Simulation summary

| Formula | Space group | Case | Theory | Remark | Defect formation energy [eV] |
|---|---|---|---|---|---|
| Ca₂Zn₆Si₃ (calcium zinc silicide) | P31m | neutral silicon-on-zinc antisite (4-fold site), 33-atom host supercell, chemical potentials taken from the elemental phases | HSE06 | doubtful: it includes the strain energy of another functional's geometry | 0.29 |
| Cd₂P₂O₇ | P-1 | neutral vacant oxygen site (site 1 of 7), 44-atom host supercell, chemical potentials taken from the elemental phases | r²SCAN | - | 4.29 |